formula  system  functional  remark  result
gas-phase reaction Mn(EtCp)2 + NH3 → Mn(EtCp)(NH2) + EtCpH  -  ωB97M(2)//PBE0-D3(BJ)  not checked against measurements; the functionals disagree widely; far from the other functionals; a ground state's spin is unsure  ΔH_298K for the reaction 194.1 kJ mol⁻¹
H_Si in NiSi(111) (Ni/Si-terminated, site depth 4.9 Å)  axes b < a < c, H sits at the side of the vacancy, whose formation is included  r2SCAN+rVV10 on rescaled rev-vdW-DF2 geometries  the same calculation in rev-vdW-DF2 missed its lab check on pure metals  substitution energy (H taken from gaseous ½ H2, Si returned to solid Si) 1.62 eV
short-circuited TiN(111)/Al0.67Sc0.33N(0001)/TiN(111) capacitor with a wurtzite film and Ti-terminated electrodes  10 cation layers, ordered alloy whose minority cations form zigzag chains, rocksalt TiN pseudomorphic to the film, single ferroelectric domain, abrupt junctions  r2SCAN+rVV10  not checked against measurements; the electrode is strained by up to 5.6%  Pz(mid-film structure) − Pz(layered hexagonal) at zero field 111.3 μC/cm²; D (mid-film) 113.7 μC/cm²; out-of-plane strain ε33 at the film's midplane (reference: bulk at the same in-plane lattice) 0.6 %
amorphous In-Ga-Zn-O (In:Ga:Zn = 1:1:4)  mean spectrum of 32 random O atoms, 1 eV-broadened spectrum of the pristine material, energy-calibrated to the exp. ZnO peak  r2SCAN with a full core hole  such values missed their lab check; a learned potential made the glass  E_onset (O K-edge, σ = 0.25 Mb) 532.02 eV; centroid energy of the O K-edge absorption spectrum between 528 and 548 eV 538.55 eV; position of the only O K-edge absorption peak 534.8 eV
In-Ga-O in the amorphous phase (In:Ga at. ratio 1:1)  In atom (neighbours O at 2.07, 2.10, 2.10, 2.29, 2.32 and 2.55 Å; nearest metal Ga at 3.18 Å; 4.02 Å from the defect) at an O vacancy (charge +1; the missing O was bonded to 3 Ga; nearest metals Ga at 1.8 Å, Ga at 2.0 Å, Ga at 2.5 Å, In at 3.4 Å and Ga at 3.9 Å)  r²SCAN  a learned potential made the glass; it may ionize in a larger cell; this form is never the stable one in HSE06  atomic s spin population ρs in the PAW sphere 0.006 electrons; p-orbital spin population in the atom's PAW sphere 0.004 electrons; atomic d spin population ρd within the PAW radius 0.001 electrons
reaction Ru(dmbd)(CO)3* + O* → Ru(CH3C(CH)C(CH2)CH3)(CO)3* + OH* on Ru(0001) precovered with 7.5 O per nm²  1.59 nm² cell, dmbd: 2,3-dimethylbutadiene  harmonic transition-state theory on RPBE//rev-vdW-DF2  an adsorbed state may be short-lived; may be too fast, as any rise to the separated fragments isn't counted  log10 of the site-normalized forward rate constant in s⁻¹ at unit coverages, 200 °C 2.8; log10 of the site-normalized forward rate constant in s⁻¹ at unit coverages, 300 °C 4.7; log10 of the site-normalized forward rate constant in s⁻¹ at unit coverages, 400 °C 6.1
amorphous In-Ga-Zn oxide (In:Ga:Zn = 1:2:1)  Zn atom (bonded to 4 O at 1.93 to 2.04 Å), defect-free, quenched sample 1  HSE06 on r2SCAN geometries  such values missed their lab check; a learned potential made the glass  ⁶⁷Zn quadrupolar coupling constant C_Q 33.9 MHz
otherwise H-covered GaN(0001)  reaction C2H5* → H* + C2H4(g) (β-hydride elimination; the group's β H atom goes to a surface Ga atom that is two bonds from its site) at two neighbouring top atoms (Ga-C2H5 and Ga-H), H on three top atoms in four, 1.05 nm² cell  transition-state theory on r2SCAN+rVV10  not checked against measurements; the products lie above the transition state  log₁₀ of the first-order rate constant for barrier crossing at 700 °C, in s⁻¹ 8.1; log₁₀ of the first-order rate constant for barrier crossing at 900 °C, in s⁻¹ 8.9; log₁₀ of the first-order rate constant for barrier crossing at 1100 °C, in s⁻¹ 9.6
w-ZnO with 8.33% La and 4.17% compensating vacancies on the cation sublattice  cell and ions relaxed to zero stress, one Zn42La4O48 SQS cell, single ferroelectric domain  HSE06  not checked against measurements  piezoelectric constant e33 1.10 C/m²; piezoelectric constant e31 -0.38 C/m²; piezoelectric constant e15 -0.20 C/m²; e31,eff of a substrate-clamped thin film -0.87 C/m²
O at the Σ13 (510)[001] symmetric tilt grain boundary in bcc Mo  one solute atom per 0.76 nm²  PBEsol  only its sign in r2SCAN was checked against measurements  Rice-Wang change in cleavage work per impurity atom (negative when embrittling), impurity left in place on cleavage -1.12 eV
TiN (100), bare  reaction Ru(tmm)(CO)3 → Ru(tmm)(CO)2* + CO* (Ru(tmm)(CO)3 = tricarbonyl(trimethylenemethane)ruthenium) at a full inhibitor layer of hexafluoroacetylacetone (enol) (bound by Hhfac → C5HO2F6* + ½ H2; 2.8 per nm²), less one molecule per cell,, at a gas pressure of 10 Pa, in a 1.78 nm² simulation cell  transition-state theory on rev-vdW-DF2//r2SCAN+rVV10  not checked against measurements; its electronic state is in doubt; the inhibitors move aside, over an unknown barrier; with estimated vibrations  Arrhenius activation energy of the surface reaction starting from the adsorbed state at 250 °C 1.53 eV; log k (base 10, k in s⁻¹) for the surface reaction from the adsorbed state at 250 °C -3.5; log10 kr (reverse reaction, kr in s⁻¹) at 250 °C 7.9; log10 of the one-way (forward) rate per site in s⁻¹ at 250 °C, with no reverse reaction -13.9
aluminum-doped ZrO2 in the polar Pca2_1 phase, Al on 6.25% of cation sites with compensating V_O on 1.56% of O sites  Zr30Al2O63 SQS (one configuration), (001) film strained biaxially by -2%, collective polarization reversal, anions crossing the cation planes, Pbcm-mediated  PBEsol  the same calculation in r2SCAN+rVV10 missed its lab check; real films switch at far lower fields  intrinsic coercive field from the maximum slope of the switching path, forward 15.2 MV/cm; ideal coercive field from the steepest point of the switching energy profile, backward 11.9 MV/cm